Crystal  System  Functional  Remark  Result
reaction of SiF$_{3}$(Si(GeH$_{3}$)$_{3}$) with H$_{2}$O in water to form SiF$_{3}$(OH) and SiH(GeH$_{3}$)$_{3}$  non-ionized species at 1 mol·L⁻¹ in pure water, solvent not modeled explicitly  r2SCAN-D4/SMD//B3LYP-D4  checked against only a few measurements  reaction free energy at 25 °C -101.0 kJ/mol
reaction SiF$_{3}$(SiH$_{3}$) + S(O)$_{2}$(OH)(OOH) → SiF$_{3}$(OSiH$_{3}$) + H$_{2}$SO$_{4}$ in aqueous solution  non-ionized species at 1 mol·L⁻¹ in pure water, solvent not modeled explicitly  DLPNO-CCSD(T)/CBS//B3LYP-D4 plus ωB97M-V/SMD solvation  checked against only a few measurements  reaction free energy at 25 °C -567.8 kJ/mol
aqueous-phase reaction between H₂O and AlCl₂(NH₂)(H₂O) forming NH₃ and AlCl₂(OH)(H₂O)  undissociated molecules at 1 mol/L in pure water, no explicit solvent  r2SCAN-D4/SMD//B3LYP-D4  checked against only a few measurements  reaction free energy at 25 °C 34.2 kJ/mol
reaction HF + HfF$_{3}$(NH$_{2}$) → NH$_{3}$ + HfF$_{4}$ in aqueous solution  non-ionized species at 1 mol·L⁻¹ in pure water, solvent not modeled explicitly  ωB97M-V/SMD//B3LYP-D4  checked against only a few measurements; the continuum hydrates HF too weakly  reaction free energy at 25 °C -113.7 kJ/mol; ΔE$_{rxn}$ (electronic) -117.7 kJ/mol
reaction H$_{2}$O + Cd(OH)(SH)(H$_{2}$O)$_{2}$ → H$_{2}$S + Cd(OH)$_{2}$(H$_{2}$O)$_{2}$ in aqueous solution  non-ionized species at 1 mol·L⁻¹ in pure water, solvent not modeled explicitly  ωB97M-V/C-PCM//B3LYP-D4  checked against only a few measurements  reaction free energy at 25 °C 73.2 kJ/mol
[SiF$_{3}$(BH$_{3}$)]⁻ + H$_{2}$O → [BH$_{4}$]⁻ + SiF$_{3}$(OH) (in water)  non-ionized species at 1 mol·L⁻¹ in pure water, solvent not modeled explicitly  ωB97M-V/SMD//B3LYP-D4  checked against only a few measurements  reaction free energy at 25 °C -49.4 kJ/mol; ΔE$_{rxn}$ (electronic) -34.8 kJ/mol
reaction SiF$_{3}$(NHSiF$_{3}$) + H$_{2}$O → SiF$_{3}$(NH$_{2}$) + SiF$_{3}$(OH) in aqueous solution  non-ionized species at 1 mol·L⁻¹ in pure water, solvent not modeled explicitly  r2SCAN-D4/SMD//B3LYP-D4  checked against only a few measurements  reaction free energy at 25 °C -53.9 kJ/mol
aqueous reaction C2H12O4Si4 (SMILES C[Si]1(C)O[SiH2]O[SiH2]O[SiH2]O1) + HF → SiF(CH3)2(OSiH2OSiH2OSiH2OH)  non-ionized species at 1 mol·L⁻¹ in pure water, solvent not modeled explicitly  LC-ωPBE-D3(BJ)/SMD//B3LYP-D4  checked against only a few measurements; the continuum hydrates HF too weakly  reaction free energy at 25 °C -4.1 kJ/mol
reaction Br$_{2}$ + Cd(OH)(TeH)(H$_{2}$O)$_{2}$ → TeHBr + CdBr(OH)(H$_{2}$O)$_{2}$ in aqueous solution  non-ionized species at 1 mol·L⁻¹ in pure water, solvent not modeled explicitly  ωB97M-V/SMD//B3LYP-D4  checked against only a few measurements  reaction free energy at 25 °C -153.3 kJ/mol; ΔE$_{rxn}$ (electronic) -152.8 kJ/mol
reaction SiHF(SiH$_{3}$)$_{2}$ + HOCl → HCl + SiF(OH)(SiH$_{3}$)$_{2}$ in aqueous solution  non-ionized species at 1 mol·L⁻¹ in pure water, solvent not modeled explicitly  PBE0-D3(BJ)/SMD//B3LYP-D4  checked against only a few measurements  reaction free energy at 25 °C -341.9 kJ/mol
reaction SiF$_{3}$(CH$_{2}$SiH$_{3}$) + H$_{2}$O$_{2}$ → SiF$_{3}$(OCH$_{2}$SiH$_{3}$) + H$_{2}$O in aqueous solution  non-ionized species at 1 mol·L⁻¹ in pure water, solvent not modeled explicitly  DLPNO-CCSD(T)/CBS//B3LYP-D4 plus ωB97M-V/SMD solvation  checked against only a few measurements  reaction free energy at 25 °C -300.7 kJ/mol
the aqueous reaction H3PO4 + SnF3(OSi(OH)3) → SnF3(OP(O)(OH)2) + Si(OH)4  undissociated molecules at 1 mol/L in pure water, no explicit solvent  DLPNO-CCSD(T)/CBS//B3LYP-D4 plus ωB97M-V/SMD solvation  checked against only a few measurements  reaction free energy at 25 °C 5.9 kJ/mol
the aqueous reaction HOCl + GeH(GeH3)3 → HCl + Ge(OH)(GeH3)3  undissociated molecules at 1 mol/L in pure water, no explicit solvent  PBE0-D3(BJ)/SMD//B3LYP-D4  checked against only a few measurements  reaction free energy at 25 °C -260.2 kJ/mol
the aqueous reaction HOCl + SiH(SiH3)2(OSiH3) → HCl + Si(OH)(SiH3)2(OSiH3)  undissociated molecules at 1 mol/L in pure water, no explicit solvent  LC-ωPBE-D3(BJ)/SMD//B3LYP-D4  checked against only a few measurements  reaction free energy at 25 °C -350.2 kJ/mol
reaction HOCl + SiH$_{2}$(OH)(PH$_{2}$) → HCl + SiH$_{2}$(OH)(OPH$_{2}$) in aqueous solution  non-ionized species at 1 mol·L⁻¹ in pure water, solvent not modeled explicitly  PBE0-D3(BJ)/SMD//B3LYP-D4  checked against only a few measurements  reaction free energy at 25 °C -293.3 kJ/mol
reaction HOCl + GeH$_{3}$(GeH$_{3}$) → HCl + GeH$_{2}$(OH)(GeH$_{3}$) in aqueous solution  non-ionized species at 1 mol·L⁻¹ in pure water, solvent not modeled explicitly  DLPNO-CCSD(T)/CBS//B3LYP-D4 plus ωB97M-V/SMD solvation  checked against only a few measurements  reaction free energy at 25 °C -272.4 kJ/mol